Computed values

| formula | case | theory | remark | Bader atomic charge of the reacting chlorine atom in the transition-state structure [e] | Bader atomic charge of the reacting zinc atom in the transition-state structure [e] | Bader atomic charge of the reacting carbon atom in the transition-state structure [e] |
|---|---|---|---|---|---|---|
| MgCl2(10-14) surface | ligand transfer Cl* + Zn(C2H5)2 → C2H5* + ZnCl(C2H5), which hands C2H5 to a top Mg atom (originally bonded to 5 Cl), 1.56 nm² supercell | r2SCAN+rVV10 | the saddle may be that of another motion | -0.88 | 0.94 | -0.57 |